CuNi4Al5 (P4/mmm) / HSE06 / E_f -0.63 eV per atom
MgGa4O7 (C2/c) / WC (remark: doubtful: it includes the strain energy of another functional's geometry) / E_f -2.11 eV per atom
B7N2P4As (R3m) / HSE06 / E_f -0.20 eV per atom
CsMg4As3 (P4/mmm) / SCAN+rVV10 / E_f -0.78 eV per atom
Ti2Tl (I4/mmm) / PBEsol / E_f -0.06 eV per atom
VRh7 (Fm-3m) / PET-MAD-S 1.6 (machine-learned potential) / E_f -0.21 eV per atom
ordered AlP0.25As0.75 (Amm2) / r²SCAN / E_f -0.66 eV per atom
half-Heusler ScPtSn / r²SCAN+SOC / E_f -1.11 eV per atom